Simulation summary

When S segregated at the Σ5 (210)[001] symmetric tilt grain boundary in fcc Cu (on the Cu site under the strongest compression, 1 solute/0.86 nm²) is calculated with DFT-r2SCAN (remark: this method missed its lab check), the impurity segregation energy with respect to the substitutional position in bulk Cu (negative = attractive) is -0.07 eV.

We ran RPBE on Al segregated to the coincidence interface between Cu(111) and N-terminated wurtzite AlN(0001̄) (area per solute 0.72 nm², supercell with 13:9 surface cells, rotation angle 13.9°, in-plane strains in AlN of -2.2% and -2.2%) (remark: not checked against measurements; an idealized interface, with no sites tried inside the AlN) and found that its impurity segregation energy from substitutional solution in bulk copper, energetically most favourable site (negative if bound) is -0.68 eV.

When aluminum at the coincidence-site-lattice interface between copper (111) and tantalum-terminated rock-salt TaN(111) (on the most strongly compressed Cu site, 0.72 nm²/solute, 13:9 matched surface cells, rotated 13.9°, TaN strained by -2.3%/-2.3%) is calculated with DFT-r2SCAN (remark: not checked against measurements; an idealized interface, with no sites tried inside the TaN; the partner has distorted), the impurity segregation energy with respect to the substitutional position in bulk Cu (negative = attractive) is 0.17 eV.

We ran RPBE on nickel at the coincidence-lattice interface of copper (111) with the titanium-terminated (111) face of TiN (area per solute 0.66 nm², supercell with 4:3 surface cells, rotation angle 30°, in-plane strains in TiN of -2.4% and -2.4%) (remark: not checked against measurements; an idealized interface, with no sites tried inside the TiN) and found that its impurity segregation energy from substitutional solution in bulk copper, energetically most favourable site (negative if bound) is -0.20 eV.